ωB97M-V/SMD//B3LYP-D4 with no outer waters predicts that aqueous [Mn(O2)(H2O)4]⁺ (distorted octahedral, quintet, ligand bound by 2 O; ligand, in any protonation state: peroxide) (remark: spin-contaminated) has an E(HOMO) of -9.190 eV, a LUMO energy (may be a diffuse state) of -0.425 eV, a continuum solvation free energy ΔG_solv of -416.3 kJ/mol and a dipole moment μ about the centre of mass of 16.38 D. ωB97M-V/SMD//B3LYP-D4 with no outer waters predicts that the aqueous [Ni(C₃H₁₀N₂)(H₂O)₄]²⁺ ion (octahedral, triplet, ligand bound by 2 amine N; ligand, in any protonation state: 1,3-diaminopropane) has an E(HOMO) of -9.473 eV, a LUMO energy (may be a diffuse state) of 0.494 eV, a continuum solvation free energy ΔG_solv of -838.3 kJ/mol and a dipole moment μ about the centre of mass of 4.74 D. ωB97M-V/SMD//B3LYP-D4 with no outer waters predicts that the aqueous [Ti(H₃SiO₄)₂(H₂O)₄]²⁺ ion (octahedral, singlet, ligand bound by 2 O, protonated at O ×6; ligand, in any protonation state: silicate) has an E(HOMO) of -11.810 eV, a LUMO energy (may be a diffuse state) of -0.909 eV, a continuum solvation free energy ΔG_solv of -930.1 kJ/mol and a dipole moment μ about the centre of mass of 20.85 D. ωB97M-V/SMD//B3LYP-D4 with no outer waters gives the aqueous [Cr(H₂PO₄)(H₂O)₅]²⁺ ion (octahedral, quartet, ligand bound by 1 phosphoryl O, protonated at phosphoryl O ×2; ligand, in any protonation state: phosphate) an E(HOMO) of -11.190 eV, a LUMO energy (may be a diffuse state) of -0.271 eV, a continuum solvation free energy ΔG_solv of -961.0 kJ/mol and a dipole moment μ about the centre of mass of 16.79 D. ωB97M-V/SMD//B3LYP-D4 with no outer waters gives [Ni(C₂H₈N₂)(OH)(H₂O)₃]+ in water (octahedral, triplet, ligand bound by 2 amine N; ligand, in any protonation state: ethylenediamine) an E(HOMO) of -9.390 eV, a LUMO energy (may be a diffuse state) of 0.641 eV, a continuum solvation free energy ΔG_solv of -304.7 kJ/mol and a dipole moment μ about the centre of mass of 6.99 D. ωB97M-V/SMD//B3LYP-D4 with no outer waters predicts that aqueous [SiF5(OH)]²⁻ (octahedral, singlet) has an E(HOMO) of -10.024 eV, a LUMO energy (may be a diffuse state) of 1.037 eV, a continuum solvation free energy ΔG_solv of -900.7 kJ/mol and a dipole moment μ about the centre of mass of 1.94 D. ωB97M-V/SMD//B3LYP-D4 with no outer waters gives aqueous [HfCl(H2O)7]³⁺ (dodecahedral, singlet) an E(HOMO) of -11.136 eV, a LUMO energy (may be a diffuse state) of 0.207 eV, a continuum solvation free energy ΔG_solv of -1954.4 kJ/mol and a dipole moment μ about the centre of mass of 16.92 D. ωB97M-V/SMD//B3LYP-D4 with no outer waters predicts that [GeF₄(OH)(H₂O)]− in water (octahedrally coordinated, singlet spin state) has an E(HOMO) of -11.133 eV, a LUMO energy (may be a diffuse state) of 0.711 eV, a continuum solvation free energy ΔG_solv of -308.0 kJ/mol and a dipole moment μ about the centre of mass of 7.96 D.